First-principles data

Formula & System & Functional & Remark & Bond distance R(F–Hf) [Å] & Fluorine–hafnium bond distance to the adsorbate [Å] \\
\hline
amorphous HfO2 with 6.7 F per nm² & surface F atom (bonded to Hf, and to Hf of the adsorbate; 1.9 Å below the adsorbate-free surface's top heavy atom) beside intact adsorbed HfCp(NMe2)3, coverage 0.84 per nm² & r2SCAN+rVV10 & one small patch, and a learned potential made the glass; the surface is metastable, as it has a lower form & 2.08 & 2.24 \\